Simulation summary

Formula & Symmetry & Functional & Heat of formation [eV/atom] \\
\hline
Cu2VI5 & Cm & r2SCAN meta-GGA & -0.4 \\